DFT results

crystal; system; functional; remark; result
H:Si0.5Ge0.5(100)-(2×1) with both atoms of every dimer singly H-terminated; "surface Ge atom (bonded to H and 2 Ge, and to Cl of the adsorbate; level with the adsorbate-free surface's top heavy atom) beside reacted Cl2 (split into Cl (on Ge) and Cl (on Si)), coverage 0.82 per nm²"; r2SCAN+rVV10; "one random arrangement of the alloy; other products may be lower"; "d_Ge-H 1.54 Å; Ge–Ge bond length 2.44 Å; d(Ge–Cl_ads) 2.18 Å"
m-Hf0.5Zr0.5O2 (111) slab in vacuum (P21/c, 5 cation layers); Hf and Zr in alternate planes, with 2 H2O taken up on each face per 49 Å² cell; one-shot HSE06 on r2SCAN+rVV10 orbitals and geometries; "not checked against measurements; sensitive to the arrangement of H"; change in ionization potential relative to the bare film (from the bulk VBM, averaged over both surfaces) -0.42 eV
trivalent silicon center bonded to one Si and two O atoms near the interface in SiO2-covered Si0.75Ge0.25(110) strained to match Si; 1.4 Å into the amorphous SiO2 from interface 1, total charge -1, reaction: Si-H + H in a bond of the channel → bare Si + H2; HSE; "one path at one site in one model; the bonds that change differ from those named; the products have a lower arrangement; this method missed its lab check"; energy of the final state relative to the neutral dangling bond alone, H2 in the gas and an electron at the conduction edge of Si0.75Ge0.25 0.88 eV
a-In-Ga-O (cation ratio In:Ga = 1:2); "In atom (neighbours O at 2.06, 2.10, 2.11, 2.17 and 2.30 Å; nearest metal Ga at 2.92 Å; 4.73 Å from the defect) at an O vacancy (charge +1; the missing O was bonded to 2 In and 1 Ga; nearest metals Ga at 1.9 Å, In at 2.1 Å, In at 2.4 Å, Ga at 3.0 Å and Ga at 3.4 Å)"; HSE06 on r2SCAN geometries; "not checked against measurements; a learned potential made the glass; this method's Ga and In couplings were 30 to 70% too small in two measured radicals; the isotropic part lacks core polarization; this form is never the stable one in HSE06"; "isotropic hyperfine interaction with the indium-115 nucleus 113 MHz; ¹¹⁵In hyperfine coupling tensor principal component (smallest in magnitude) 109 MHz; ¹¹⁵In A-tensor principal value (middle by absolute value) 109 MHz; largest-magnitude principal value of the ¹¹⁵In hyperfine tensor 122 MHz"